| Compound | Space group | System | Method | Remark | Magnetic moment [μB per atom] |
|---|---|---|---|---|---|
| AlFe5V4(110) | P4/mmm | slab thickness = 8.0 Å | r2SCAN+rVV10 | doubtful | 0.40 |
| Ga2Mg6Mn | - | (10-10)-cut slab, ~14 Å thick, indexed on the ordered crystal's axes, outermost Ga replaced by In | LDA | - | 0.39 |